Simulation summary

GaCr₂C in R3m, No. 160; PET-OMat-S (machine-learned potential); formation energy: -0.2 eV per atom
SnZrSe₄ in Pmn2₁, No. 31; optB88-vdW; mean atomic volume: 27 Å³ per atom
Ga₈Co₂Mn in Cmmm, No. 65; PBEsol (remark: without LO-TO splitting); highest optical phonon frequency at Γ: 319 cm^-1
NaCl-type NpN; BEEF-vdW; average DOS within approximately ±0.4 eV of the Fermi level: 1.923 states/eV per atom; spin polarization around the Fermi energy: 69.37 %; max. atomic spin moment m_s: 3.192 μB [measured: ordered moment = 1.4 μB (for Np)]
Sn₃PdPt₂La₂Ca in Amm2, No. 38; HSE06; average DOS within approximately ±0.2 eV of the Fermi level: 0.319 states/eV per atom
A15 V₃Sb, point defect Sn_Sb, on 1 of 8 sublattice sites; PBEsol+DMFT; max. long-lived d moment (PM state): 0.199 μB; largest instantaneous d-shell magnetic moment: 1.914 μB
In3GaP3As in Amm2, neutral Ga-on-As antisite, 32-atom cell; PBEsol (remark: doubtful: the moment doesn't fit the electron count, so bands are partly filled on this k-mesh); M_tot per cell: 0.555 μB; max. atomic spin moment m_s: 0.062 μB
(0 1 0)-oriented InAg₂ surface in Pnma, No. 62, 8.4 Å thick layer; HISS (remark: doubtful: it includes the strain energy of another functional's geometry); surface energy: 0.8 J/m2
(1 0 0)-oriented CuSr₂O₂ClBr surface in I4mm, No. 107, 9.8 Å thick layer; PBEsol; calculated bandgap energy: 0.0 eV
CuRh₃ in P6̄m2, No. 187, point defect Rh_Cu[0], 36-atom host supercell, Cu-rich regime; r2SCAN; E_form: -0.1 eV
Co₃Ta₂ in Fdd2, No. 43; r2SCAN; a-axis length: 8.323 Å; lattice constant b: 11.79 Å; lattice constant c: 5.353 Å; D_calc: 13.62 g/cm3; mean NN distance: 2.401 Å; mean nearest-neighbour (NN) distance of tantalum for a coordination number of 8: 2.613 Å
Ru₃Sc₄Si, (110) surface slab, thickness t ≈ 9 Å (ordered-cell indices), Os substitution at the outermost Ru sites; HSE03; average DOS within approximately ±0.2 eV of the Fermi level: 0.639 states/eV per atom